Simulation summary

| crystal | space group | case | method | remark | theoretical band gap Eg [eV] |
|---|---|---|---|---|---|
| Ca2Al4Si5O18 | Cccm, orthorhombic | - | HSE06 hybrid DFT | - | 6.52 |
| Nd3AgSiS7 | P63, hexagonal | - | an optimally tuned hybrid | 4f levels left out | 2.99 |
| K2SnBi | Pbcm, orthorhombic | - | r2SCAN meta-GGA | - | 0.00 |
| ScSbSe | P4/nmm | - | HSE06 hybrid DFT | - | 0.00 |
| CdI2-type silicon(IV) sulfide | P-3m1, trigonal | start: r²SCAN | GW (G0W0@r2SCAN) | - | 2.68 |
| Li5F2 | R-3m, rhombohedral | - | r2SCAN+rVV10 | - | 0.00 |
| Rb2As3 | Fmmm, orthorhombic | - | HSE06 hybrid DFT | - | 0.94 |
| ScInS3 | Cmc21, orthorhombic | - | HSEsol | - | 2.75 |